RuCoNi (space group C2/m, monoclinic), (100) surface plane, 10.5 Å film | DFT (PBEsol) | specific surface energy 2.73 J/m²
LaInAl (space group P31m, trigonal), V$_{\mathrm{In}}$ (q = 0), 27-atom cell | DFT (r2SCAN) | average outward movement of the atoms coordinating the defect site 0.089 Å | largest host-atom relaxation distance 0.147 Å
In3Ga3Se4Te2 (space group Cm), sheet, 1 layer | rev-vdW-DF2 | formation enthalpy -0.37 eV per atom
Ca3YZr2N6 (space group C2/m), (010) surface, 10.0 Å film | r2SCAN+D3(BJ) | DOS within ~0.2 eV of E$_F$ 0.608 states/eV per atom
BaPbHgO$_2$Br$_2$ (space group Cm, monoclinic) | DFT (PBEsol) | CBM effective mass 0.69 m₀
Li$_2$SiTeO$_6$ (space group R3, rhombohedral) | hybrid DFT (HSE06) | calculated maximum gap around the Fermi energy 5.740 eV | calculated E$_{gap}$ (HOMO-LUMO) 5.740 eV
CrFe$_3$Ir$_4$ (space group I4/mmm, tetragonal), (100) surface plane, 7.5 Å film | DFT (PBEsol) (remark: doubtful) | work function φ 5.10 eV
Sc$_5$Pt$_4$Ga (space group P4/mmm, tetragonal), (110) surface plane, 4.6 Å film | DFT (r2SCAN) | work function φ 3.67 eV
CaMg5La2 (space group C2/m), neutral Mg vacancy (next to 4 Ca and 8 Mg), 32-atom cell | DFT (r2SCAN) | DOS within ~0.4 eV of E$_F$ 0.816 states/eV per atom
Au$_3$Ag$_7$In$_2$ (space group P2/m, monoclinic), Zn$_{\mathrm{In}}$, 1 in 4 | DFT (r2SCAN) | a 4.036 Å | unit-cell edge length b 4.120 Å | unit cell dimension c 14.10 Å | mean dopant-site bond length (CN = 8) 2.709 Å | relative variation of the volume per atom -2.008 %
Ta$_2$Fe$_3$Co (space group P6$_3$/mmc, hexagonal), (10$\bar{1}$0) surface plane, 8.1 Å film | HSE03 | work function φ 4.35 eV
Sc$_2$IrCu (space group P4/mmm, tetragonal) | DFT (PBEsol) | DOS within ~0.4 eV of E$_F$ 0.600 states/eV per atom
CsGaSe$_2$ (space group C2, monoclinic), V$_{\mathrm{Se}}$ (q = 0) (4-fold site), 32-atom cell, from the pure elements | r2SCAN+rVV10 (remark: doubtful: it includes the strain energy of another functional's geometry) | formation energy 2.63 eV
MgZr$_3$Co$_2$ (space group P4/mmm, tetragonal), (110) surface plane, 4.3 Å film | hybrid DFT (HSE06) | work function φ 3.53 eV
1T-NbTe$_2$ (space group P$\bar{3}$m1, trigonal), Sn$_{\mathrm{Te}}$, 25% Sn | optB86b-vdW | DOS within ~0.4 eV of E$_F$ 0.605 states/eV per atom
SrCaAg (space group C2/m, monoclinic), (110) surface plane, 12.1 Å film | HISS (remark: doubtful: it includes the strain energy of another functional's geometry) | specific surface energy 0.56 J/m²
Fe6CoNi (space group P4/mmm) | DFT (PBEsol) | mean atomic volume 11.0 Å³/atom
Sm$_2$Ti$_2$O$_5$S$_2$ (space group I4/mmm, tetragonal), (101) surface plane, 7.5 Å film | DFT (PBEsol) | mean nearest-neighbour (NN) spacing 2.114 Å | vertical distance between the film's topmost and bottommost nuclei 6.451 Å | minimum interatomic distance 1.789 Å
RbTl2Tb3S6 (space group C2/m) | DFT (PBEsol) | average distance d$_{avg}$ from Rb to the 6 nearest atoms 3.226 Å | average distance d$_{avg}$ from Tl to the 6 nearest atoms 3.205 Å
MoRh$_2$Zn (space group P4/mmm, tetragonal), (110) surface plane, 5.9 Å film | DFT (r2SCAN) | DOS within ~0.2 eV of E$_F$ 0.973 states/eV per atom
MgHg$_2$Se$_3$ (space group Cm, monoclinic) | DFT (PBEsol) | G$_H$ 13.85 GPa | Young's modulus E in the Hill approximation 38.00 GPa | maximum zone-centre vibrational frequency of the computational cell 270.6 1/cm | isotropic Poisson ratio (VRH) 0.372 | longitudinal acoustic velocity (polycrystalline average) 3.216 km/s | transverse acoustic velocity v$_T$ in polycrystalline form 1.453 km/s
Au$_5$BiS$_4$ (space group P$\bar{1}$, triclinic) | hybrid DFT (HSE06) | calculated band gap 0.64 eV
Mg$_2$MnI$_6$ (space group P$\bar{3}$1m, trigonal) | DFT (r2SCAN) (remark: doubtful) | CBM effective mass 1.41 m₀
TiNb (space group P4/nmm, tetragonal), (001) surface plane, 19.3 Å film | DFT (r2SCAN) | mean nearest-neighbour (NN) spacing 2.801 Å | vertical distance between the film's topmost and bottommost nuclei 17.72 Å | minimum interatomic distance 2.767 Å
FePd$_5$, (010)-oriented film, about 11 Å thick | HSE03 | work function φ 4.83 eV
Pt2SSe2Te (space group Pm), As substituting for Te (site 2 of 2), 1 in 4 | DFT (r2SCAN) (remark: doubtful: it includes the strain energy of another functional's geometry) | substitution energy E$_{sub}$ 0.19 eV
YGaI$_4$ (space group C2/m, monoclinic), isolated sheet, 2 layers | HISS (remark: doubtful: the result may have an error that comes from the set-up or the analysis) | CBM effective mass 0.62 m₀
In$_3$AlSb$_4$ (space group R3m, rhombohedral), Se$_{\mathrm{Sb}}$ (site 2 of 8), 12.5% Se | MS-B86bl | calculated E$_{gap}$ (HOMO-LUMO) 0.000 eV
BaSrTe$_2$ (space group P4/mmm, tetragonal) | hybrid DFT (HSE06) | formation enthalpy -1.98 eV per atom
La$_5$Ga$_4$Al (space group P4/mmm, tetragonal), (101) surface plane, 10.9 Å film | DFT (r2SCAN) | DOS within ~0.2 eV of E$_F$ 0.695 states/eV per atom
La3NdS4F4 (space group I4mm) | hybrid DFT (HSE06) (remark: doubtful: it includes the strain energy of another functional's geometry) | energy relative to the composition-weighted average of NdSF and LaSF in their P4/nmm forms 3.000 meV/atom
Hf$_2$CoAu (space group P2$_1$/m, monoclinic) | DFT (LDA) (remark: doubtful: it includes the strain energy of another functional's geometry) | formation enthalpy -0.49 eV per atom